Computed values

stibnite Sb$_{2}$S$_{3}$ / PBE0 (remark: the highest polar mode's) / zone-center TO phonon frequency: 363 1/cm
CdCl2 (R-3m) / PBE0 (remark: the highest polar mode's) / zone-center TO phonon frequency: 208 1/cm
B2 CsCl / r2SCAN+D3 / zone-center TO phonon frequency: 101 1/cm; vs experimental value: zone-centre TO phonon = 101 cm⁻¹ (single crystal, 298 K)
chalcostibite CuSbS$_{2}$ (Pnma) / DFT-r2SCAN (remark: the highest polar mode's) / zone-center TO phonon frequency: 340 1/cm
B1 NaF / r2SCAN+D4 / zone-center TO phonon frequency: 265 1/cm; vs experimental value: zone-centre TO phonon = 239 cm⁻¹ (rock-salt, neutron scattering)
tetragonal WBaO$_{4}$ / r2SCANh (remark: the highest polar mode's) / zone-center TO phonon frequency: 822 1/cm
double perovskite FeNaCs$_{2}$Cl$_{6}$ (Fm$\bar{3}$m) / revPBE+D3 (remark: the highest polar mode's) / zone-center TO phonon frequency: 231 1/cm
rock salt LiBr / HSE06+D3 / zone-center TO phonon frequency: 194 1/cm; vs experimental value: zone-centre TO phonon = 170.9 cm⁻¹ (300 K)
rock salt LiCl (Fm$\bar{3}$m) / HSEsol / zone-center TO phonon frequency: 204 1/cm; vs experimental value: zone-centre TO phonon = 191 cm⁻¹ (infrared reflectivity oscillator fit)
rock-salt SrSe (Fm-3m) / PET-OMAD, harmonic, on a structure that the potential relaxed and DFT didn't / zone-center TO phonon frequency: 135 1/cm; vs experimental value: zone-centre TO phonon = 141 cm⁻¹
rhombohedral CrBr$_{3}$ / revPBE (remark: it relaxed far from the starting structure; the highest polar mode's) / zone-center TO phonon frequency: 283 1/cm
zircon-type VNdO$_{4}$ / B3LYP (remark: the highest polar mode's) / zone-center TO phonon frequency: 798 1/cm
monoclinic WMgO$_{4}$ / DFT-PBEsol (remark: the highest polar mode's) / zone-center TO phonon frequency: 856 1/cm
rock salt CaSe (Fm$\bar{3}$m) / OFR2 / zone-center TO phonon frequency: 186 1/cm; vs experimental value: zone-centre TO phonon = 168 cm⁻¹
EuF2 (Fm-3m) / DFT-PBE / zone-center TO phonon frequency: 159 1/cm; vs experimental value: zone-centre TO phonon = 194 cm⁻¹ (fluorite, infrared-active F1u mode)
beta-PbF$_{2}$ / optB88-vdW / zone-center TO phonon frequency: 115 1/cm; vs experimental value: zone-centre TO phonon = 102 cm⁻¹ (fluorite, infrared-active F1u mode)
MnBaO$_{3}$ (P6$_{3}$mc) / revPBE+D3 (remark: the highest polar mode's) / zone-center TO phonon frequency: 584 1/cm
c-BN / PET-MAD, harmonic, on a structure that the potential relaxed and DFT didn't / zone-center TO phonon frequency: 1021 1/cm; vs experimental value: zone-centre TO phonon = 132 meV (zincblende, 300 K, infrared reflectivity)
SnZrS$_{3}$ (Pnma) / RPBE (remark: it relaxed far from the starting structure; the highest polar mode's) / zone-center TO phonon frequency: 314 1/cm
cubic TiSrO$_{3}$ / PBE0 (remark: the highest polar mode's) / zone-center TO phonon frequency: 537 1/cm
rock salt AgF (Fm$\bar{3}$m) / r2SCAN-L / zone-center TO phonon frequency: 184 1/cm; vs experimental value: zone-centre TO phonon = 176 cm⁻¹ (low temperature)
chalcopyrite GaAgS$_{2}$ (I$\bar{4}$2d) / revPBE (remark: the highest polar mode's) / zone-center TO phonon frequency: 324 1/cm
delafossite CuLaO$_{2}$ (R$\bar{3}$m) / r2SCAN0 (remark: the highest polar mode's) / zone-center TO phonon frequency: 627 1/cm
ZnCo2O4 (Fd-3m) / r2SCAN+U (remark: the highest polar mode's) / zone-center TO phonon frequency: 684 1/cm